DFT results

At the rev-vdW-DF2 level, Mo(CH₃)Cl₃* on Mo(111) (remark: some starts fell apart, so it may be short-lived) shows a r_max(Mo–Cl), adsorbate-internal bonds of 2.75 Å.